Calculated properties

At the r2SCAN meta-GGA level, SrZrPt$_{2}$Zn$_{2}$ (P$\bar{3}$m1) shows a ρλ along the worst axis of 33.2 ×10⁻¹⁶ Ω m².
According to r2SCAN meta-GGA, Y$_{2}$MgMnC (P4/mmm) has a principal EFG component V$_{zz}$ at the Y site of -15.8 ×10²¹ V/m², a (V$_{xx}$ − V$_{yy}$)/V$_{zz}$ at the Y site of 0.34, a principal EFG component V$_{zz}$ at the Mg site of -0.41 ×10²¹ V/m², a (V$_{xx}$ − V$_{yy}$)/V$_{zz}$ at the Mg site of 0.00, a Mg quadrupolar coupling constant C$_{Q}$ (absolute value) of 1.97 MHz and a highest Mg NQR frequency of 0.591 MHz.
According to r²SCAN shifted to the HSE06 gap, Ba$_{3}$SrNb$_{2}$O$_{9}$ (P6$_{3}$/m) has a direct absorption onset at α = 1 μm⁻¹ of 5.26 eV, a calculated absorption onset energy minus bandgap of 0.08 eV, a direct absorption onset at α = 10 μm⁻¹ of 5.81 eV, a direct contribution to the absorption coefficient at 589 nm of 0.00 per μm and a theoretical maximum power conversion efficiency of a 0.5 μm thick solar cell from direct absorption of 0.0 %.
According to r2SCAN meta-GGA, La$_{6}$In$_{2}$N (Fm$\bar{3}$m) has a formation enthalpy of -0.69 eV atom⁻¹.
According to r²SCAN+rVV10 shifted to the HSE06 gap, Tl$_{2}$AgScCl$_{6}$ (I4/m) has a n$_{⊥c}$ (λ = 589 nm) of 2.01 and a c-axis refractive index at 589 nm of 2.02.
At the r2SCAN meta-GGA level, CaHgF$_{6}$ (R$\bar{3}$) shows a hole effective mass in the ab plane of 10 m₀ and a m*$_{h}$,∥c of 9.9 m₀.
At the r²SCAN+U level, BaLaFeO4 (Pnma) shows a minimum iron–oxygen bond distance d$_{min}$ of 1.88 Å, a minimum lanthanum–oxygen bond distance d$_{min}$ of 2.42 Å and a minimum barium–oxygen bond distance d$_{min}$ of 2.72 Å.
At the r2SCAN meta-GGA level, Hf$_{3}$ZrCo (Cmmm) shows an orbital-resolved DOS at E$_{F}$ for Hf 5d (eV⁻¹ per Hf atom) of 0.83, an orbital-resolved DOS at E$_{F}$ for Zr 4d (eV⁻¹ per Zr atom) of 1.23 and an orbital-resolved DOS at E$_{F}$ for Co 3d (eV⁻¹ per Co atom) of 0.51.
At the r2SCAN meta-GGA level, RhPtSb (F$\bar{4}$3m) shows a formation enthalpy of -0.30 eV atom⁻¹.
At the r²SCAN+rVV10 level, PdCr$_{3}$Te$_{8}$ (R$\bar{3}$m) shows a principal EFG component V$_{zz}$ at the Pd site of -0.17 ×10²¹ V/m², a (V$_{xx}$ − V$_{yy}$)/V$_{zz}$ at the Pd site of 0.00, a Pd quadrupolar coupling constant C$_{Q}$ (absolute value) of 2.66 MHz, a highest Pd NQR frequency of 0.799 MHz, a principal EFG component V$_{zz}$ at the Cr site of -0.45 ×10²¹ V/m² and a (V$_{xx}$ − V$_{yy}$)/V$_{zz}$ at the Cr site of 0.28.
At the r²SCAN+U level, Fe$_{9}$O$_{10}$ (P$\bar{1}$) shows a pressure coefficient of the band gap dE_g/dP of -12.3 meV/GPa, a calculated ∂E$_{g}$/∂(ln V) of 2.02 eV, a calculated a$_{V}$ (lowest direct gap) of 0.18 eV, a logarithmic volume derivative of the magnetic moment of 0.11 and an inverse volume compressibility of 164 GPa.
At the r2SCAN meta-GGA level, HfTi$_{5}$Mn$_{4}$ (P4/mmm) shows a principal EFG component V$_{zz}$ at the Hf site of -3.39 ×10²¹ V/m², a (V$_{xx}$ − V$_{yy}$)/V$_{zz}$ at the Hf site of 0.00, a Hf quadrupolar coupling constant C$_{Q}$ (absolute value) of 276 MHz and a highest Hf NQR frequency of 59.2 MHz.
At the r2SCAN meta-GGA level, cubic AgZr$_{3}$N (Pm$\bar{3}$m) shows a principal EFG component V$_{zz}$ at the Zr site of -14.4 ×10²¹ V/m², a (V$_{xx}$ − V$_{yy}$)/V$_{zz}$ at the Zr site of 0.00, a Zr quadrupolar coupling constant C$_{Q}$ (absolute value) of 61.4 MHz, a highest Zr NQR frequency of 18.4 MHz, a principal EFG component V$_{zz}$ at the Ag site of 0.00 ×10²¹ V/m² and a principal EFG component V$_{zz}$ at the N site of 0.00 ×10²¹ V/m².
At the r2SCAN meta-GGA level, alpha-MoSi$_{2}$ shows a shear modulus of 196 GPa, a Young's modulus of 454 GPa, a Poisson's ratio of 0.16, a density of 6.30 g/cm3, an inverse volume compressibility of 219 GPa and an elastic anisotropy (universal index) of 0.10. Experimentally, MoSi2 (I4/mmm) has a shear modulus of 191 GPa, a Young's modulus of 406.9 GPa (ceramic, about 5% porosity), a Poisson's ratio of 0.165 (tetragonal), a density of 6.2 g/cm³ (ceramic, true density) and a bulk modulus of 191.8 GPa (tetragonal, sample density 5.991 g/cm3, about 96% dense).
At the r2SCAN meta-GGA level, Cs$_{2}$TiH$_{4}$F$_{10}$ (P2$_{1}$/c) shows a mean Bader atomic volume of cesium of 34.9 Å^3, a mean Bader atomic volume of titanium of 6.5 Å^3, a mean Bader atomic volume of hydrogen of 1.0 Å^3 and a mean Bader atomic volume of fluorine of 16.8 Å^3.
At the r²SCAN+rVV10 shifted to the HSE06 gap level, Ca$_{2}$MgO$_{2}$Br$_{2}$ (I4/mmm) shows a direct absorption onset at α = 1 μm⁻¹ of 6.11 eV, a calculated absorption onset energy minus bandgap of 0.58 eV, a direct absorption onset at α = 10 μm⁻¹ of 6.52 eV, a direct contribution to the absorption coefficient at 589 nm of 0.00 per μm and a theoretical maximum power conversion efficiency of a 0.5 μm thick solar cell from direct absorption of 0.0 %.
According to r2SCAN meta-GGA, Bi$_{4}$Nb$_{2}$O$_{11}$ (P$\bar{1}$) has a stiffness coefficient c$_{45}$ of 1.3 GPa, a stiffness coefficient c$_{46}$ of -4.0 GPa and a stiffness coefficient c$_{56}$ of -0.2 GPa.
At the r²SCAN shifted to the HSE06 gap level, NbRuCuSn (F$\bar{4}$3m) shows a static index of refraction (electronic only) of 5.13, an ion-clamped dielectric constant of 26.3, a real part of the complex refractive index at 589 nm of 5.53, a direct absorption onset at α = 1 μm⁻¹ of 1.45 eV, a calculated absorption onset energy minus bandgap of 0.84 eV and a direct absorption onset at α = 10 μm⁻¹ of 1.50 eV.
According to r2SCAN meta-GGA, Pd$_{4}$BiSe (Imma) has a density of states at the Fermi energy of 0.38 per eV per atom.
According to HSE06 hybrid DFT, K2U3WO12 (P-1) has a maximum absolute site-projected moment within U spheres of 0.89 Bohr magnetons.
At the r2SCAN meta-GGA level, Sc$_{6}$Mg$_{5}$Ag (Cmmm) shows a B$_{0}$ of 56 GPa.
According to r2SCAN meta-GGA, K$_{2}$TcN$_{3}$ (Cmcm) has a calculated lowest direct bandgap of 0.74 eV.
At the r²SCAN+rVV10 shifted to the HSE06 gap level, Ta$_{3}$SeBr$_{4}$Cl$_{3}$ (P3m1) shows a calculated absorption onset energy minus bandgap of 0.00 eV, a direct absorption onset at α = 10 μm⁻¹ of 1.81 eV, a direct contribution to the absorption coefficient at 589 nm of 6.7 per μm and a theoretical maximum power conversion efficiency of a 0.5 μm thick solar cell from direct absorption of 25.8 %.
At the r2SCAN meta-GGA level, BaCu$_{2}$Ga (P6$_{3}$/mmc) shows a density of states at the Fermi energy of 0.48 per eV per atom.